Calculations on BHBr adsorbed on the W (110) facet with rev-vdW-DF2 yield a shortest B-W distance (adsorbate B, surface W) of 2.15 angstrom, a shortest H-W distance (adsorbate H, surface W) of 1.96 angstrom, a shortest Br-W distance (adsorbate Br, surface W) of 2.90 angstrom, a r(B–H) within the adsorbate of 1.28 angstrom and a r(B–Br) within the adsorbate of 1.99 angstrom.